DFT results

| Compound | Symmetry | System | Method | Result |
|---|---|---|---|---|
| Th2Te3Se3 | Pm | - | HSE06 | calculated Eg (direct) 1.25 eV; calculated Eg^SOC 0.85 eV |
| In4Sb2Te3 | Imm2 | - | r2SCAN+rVV10 | formation energy per atom -0.3 eV/atom |
| In2SeS2 | I41/amd | - | HSE06 | calculated Eg (direct) 1.42 eV; calculated Eg^SOC 1.28 eV |
| Sc4AlN3 | Pmmn | (109) surface | r2SCAN | work function Φ 3.0 eV |